1. Fe2Ni3 (C2/m), (100) surface, 10.7 Å film: DFT (LDA) total magnetic moment per atom 1.47 μB/atom
2. CrPS4, 2D sheet: DFT-r2SCAN total magnetic moment per atom 0.50 μB/atom
3. (11-20) MnSb surface (P63/mmc), 8.0 Å slab: DFT-r2SCAN total magnetic moment per atom 1.93 μB/atom
4. (010) TiVO4 surface (Pmn21), 11.1 Å slab: DFT-r2SCAN total magnetic moment per atom 0.17 μB/atom
5. (001) LiCu2F5 surface (Cmcm), 9.7 Å slab: DFT-HSE06 total magnetic moment per atom 0.25 μB/atom
6. (110) IrCo2Ga3 surface (P4/mmm), 6.2 Å slab: DFT-PBEsol total magnetic moment per atom 0.11 μB/atom
7. (10-10) PtVSi surface (P63/mmc), 10.9 Å slab: DFT-PBEsol total magnetic moment per atom 0.06 μB/atom
8. RhCo2Ni (Pmm2): DFT-PBE total magnetic moment per atom 1.24 μB/atom